Computed values

## La4CoBr5 [C2/m]
r2SCAN+rVV10 results
distance to the convex hull: 15 meV per atom
cohesion energy: 4.54 eV/atom
theoretical density: 5.06 g/cc

## K3AgMn2Cl8 [P-3m1]
r2SCAN+SOC results
orbital moment of Mn with magnetisation in the [−0.06 −0.13 1] direction: 0.003 Bohr magnetons
μ_orb of Mn (spins ∥ a): 0.005 Bohr magnetons

## La8CoRhAu2 [P2/m]
r2SCAN results
zz component of the Au electric-field-gradient tensor in its principal axis system: -23.3 ×10²¹ V/m²
asymmetry parameter of the electric field gradient at Au: 0.09
abs(CQ) for Au: 308 MHz
Au NQR frequency ν_NQR (highest line): 154 MHz

## K4P3 [Cmcm], mobile electrons
r2SCAN+SOC results
remark: The undoped crystal's own electrons and holes change the coefficient by 10 μV/K or more up to 10²⁰ per cm³ at 300 K, up to 10²¹ at 600 K and up to 10²¹ at 900 K, and the second set's often at heavier doping and lower temperature too. Those values, of which some even have their sign reversed, hang on the overlap, and on giving electrons and holes the same relaxation time. r2SCAN can close a real gap. HSE06 gives these bands no gap
Seebeck coefficient at 300 K and a carrier concentration of 1e+18 cm⁻³: 2 μV/K
Seebeck coefficient at 300 K and a carrier concentration of 1e+19 cm⁻³: 2 μV/K
Seebeck coefficient at 300 K and a carrier concentration of 1e+20 cm⁻³: 2 μV/K

## TiSi2O6 [C2/c]
GW (G₀W₀@r2SCAN) results
theoretical band gap: 6.12 eV

## C12H8Br2HgN4 [P-1]
r2SCAN+rVV10 results
zz component of the Hg electric-field-gradient tensor in its principal axis system: -35.3 ×10²¹ V/m²
asymmetry parameter of the electric field gradient at Hg: 0.14
abs(CQ) for Hg: 330 MHz
Hg NQR frequency ν_NQR (highest line): 166 MHz

## CrCo2ZnN [P4/mmm]
r2SCAN+SOC results
magnetocrystalline anisotropy constant: -2.94 MJ/m³
magnetic anisotropy energy (MAE): -0.33 meV per magnetic atom

## B-Ta2O5 [C2/c], interstitial Cr
r2SCAN with HSE06 band edges results
ZPL position for electron capture by a center of charge +4: 3.32 eV
structural relaxation energy after a defect of charge +4 captures an electron: 1.09 eV
mean phonon energy ħω for electron capture at q = +4: 73 meV
photoluminescence peak energy for radiative recombination of a conduction-band electron with the defect in charge state +4: 2.22 eV
PL FWHM (300 K, electron capture, initial charge +4): 0.71 eV

## K2VOF5 [Cm]
r2SCAN shifted to the HSE06 gap results
optical absorption edge at 10 μm⁻¹ (direct transitions only): 5.34 eV

## AuMo6Se6 [C2/m]
r2SCAN+rVV10 results
zz component of the Au electric-field-gradient tensor in its principal axis system: -25.1 ×10²¹ V/m²
asymmetry parameter of the electric field gradient at Au: 0.09
abs(CQ) for Au: 332 MHz
Au NQR frequency ν_NQR (highest line): 166 MHz

## AgAuIn2O4 [P-6m2], 197Au nuclear gamma resonance (NGR) spectrum
r2SCAN results
quadrupole splitting (QS) at the Au site: -2.96 mm/s
zz component of the Au electric-field-gradient tensor in its principal axis system: -27.9 ×10²¹ V/m²
asymmetry parameter of the electric field gradient at Au: 0.00

## La8CoPd2 [C2/m]
r2SCAN results
zz component of the Co electric-field-gradient tensor in its principal axis system: -8.47 ×10²¹ V/m²
asymmetry parameter of the electric field gradient at Co: 0.48
abs(CQ) for Co: 86.0 MHz
Co NQR frequency ν_NQR (highest line): 18.0 MHz
zz component of the Pd electric-field-gradient tensor in its principal axis system: 9.60 ×10²¹ V/m²
asymmetry parameter of the electric field gradient at Pd: 0.33

## Sc2Ir3Al [P6_3/mmc], 193Ir nuclear gamma resonance (NGR) spectrum
r2SCAN results
quadrupole splitting (QS) at the Ir site: -5.53 mm/s
zz component of the Ir electric-field-gradient tensor in its principal axis system: -31.9 ×10²¹ V/m²
asymmetry parameter of the electric field gradient at Ir: 0.89

## La4Zr3O12 [P1], La vacancy, site 1a at 0.1 0.27 0.57
HSE06 results
remark: further charges may be stable
(+2/+3) level relative to the valence band maximum: 0.98 eV

## β-MgMoO4 [C2/m], Nb atom occupying a Mo lattice site (Nb_Mo), Wyckoff position 4i (0.27, 0, 0.91), at the chemical potential limit that most favours the defect
r2SCAN with HSE06 band edges results
defect formation energy of the +2 charge state for EF at the valence band edge: 0.02 eV
defect formation energy of the 0 charge state for EF at the valence band edge: 2.12 eV
defect formation energy of the -1 charge state for EF at the valence band edge: 4.12 eV

## Pb(111) in contact with SrF2(111)
r2SCAN+rVV10 results
interfacial distance: 2.95 Å

## TiV3 [P4/nmm]
r2SCAN results
electron population outside the atomic regions per formula unit: 0.05

## La4Pd9Al24 [P-1]
r2SCAN results
⟨q_Bader⟩(Pd): -3.47 e
⟨q_Bader⟩(Al): 1.18 e

## C12H16N4Na [C2/c]
r2SCAN+rVV10 results
net magnetic moment μ: 0.00 μB per atom

## Pd3Pt2Sn2 [C2/m]
r2SCAN results
zz component of the Pt electric-field-gradient tensor in its principal axis system: 10.5 ×10²¹ V/m²
asymmetry parameter of the electric field gradient at Pt: 0.07

## Y3Co3Al [Cmcm]
r2SCAN+SOC results
m_orb(Al) for M ∥ b: -0.003 Bohr magnetons
μ_orb of Al (spins ∥ a): 0.000 Bohr magnetons

## Na2EuZnSb2 [Pmc2_1]
r2SCAN+U results
Weiss constant θ: -2.0 K

## La12Co6Si [Im-3]
r2SCAN+SOC results
m_orb(La) for M ∥ b: -0.005 Bohr magnetons

## FeNi14Si [P4/mmm]
r2SCAN+SOC results
magnetocrystalline anisotropy constant: 0.25 MJ/m³
magnetic anisotropy energy (MAE): 0.018 meV per magnetic atom
anisotropy field: 0.77 T
dimensionless magnetic hardness (κ): 0.68
theoretical limit of the magnetic energy product (BH)_max: 133 kJ/m³

## BaAuF4 [I4/mcm], 197Au Mössbauer spectrum
r2SCAN results
quadrupole splitting (QS) at the Au site: 0.30 mm/s
zz component of the Au electric-field-gradient tensor in its principal axis system: 2.77 ×10²¹ V/m²
asymmetry parameter of the electric field gradient at Au: 0.34

## Ca2V3O8 [C2/m]
GW (G₀W₀@r2SCAN) results
theoretical band gap: 1.21 eV

## Zr2Ti3Ir [P6_3/mmc], 193Ir nuclear gamma resonance (NGR) spectrum
r2SCAN results
quadrupole splitting (QS) at the Ir site: 4.10 mm/s
zz component of the Ir electric-field-gradient tensor in its principal axis system: 26.6 ×10²¹ V/m²
asymmetry parameter of the electric field gradient at Ir: 0.00

## Cs3Mn2O4 [P21/c]
r2SCAN results
magnon band width: 60 meV

## Hf2CuAuGa2 [P3m1]
r2SCAN results
abs(CQ) for Au: 24.2 MHz
Au NQR frequency ν_NQR (highest line): 12.1 MHz

## amorphous AlN, Ru on Al's site, mean over sites
HSE06 results
remark: this method failed its lab check in oxides; a learned potential made the glass; only 2 of 6 sites gave a value
U_eff = E(q+1) + E(q−1) − 2E(q) at q = +2: 0.93 eV

## CaSn4Te5 [Immm]
r2SCAN+SOC results
remark: The undoped crystal's own electrons and holes change the coefficient by 10 μV/K or more up to 10¹⁸ per cm³ at 600 K and up to 10¹⁹ at 900 K, and the second set's often at heavier doping and lower temperature too. Those values hang on the gap, and on giving electrons and holes the same relaxation time. r2SCAN usually makes a gap too narrow. HSE06 gives these bands a gap of 0.40 eV
intrinsic b-axis thermopower at 600 K: -19 μV/K
intrinsic b-axis thermopower at 900 K: -15 μV/K

## CuNi2TeO6 [P1]
r2SCAN+U results
one-dimensional rms displacement of Cu atoms at 298 K: 0.073 Å
one-dimensional rms displacement of Ni atoms at 298 K: 0.068 Å
one-dimensional rms displacement of Te atoms at 298 K: 0.054 Å
one-dimensional rms displacement of O atoms at 298 K: 0.074 Å